antifluorite Na2S (space group Fm-3m) by PBEsol -> polycrystalline Poisson's ratio ν (Hill average) 0.243, polycrystalline longitudinal sound velocity 5.352 km s⁻¹, transverse wave speed c$_{T}$ in a polycrystalline solid 3.118 km s⁻¹, Debye temperature derived from elastic moduli 362.3 K
tetragonal SrAl$_{4}$ (space group I4/mmm, #139) by r2SCAN -> volume per atom 22.1 A^3/atom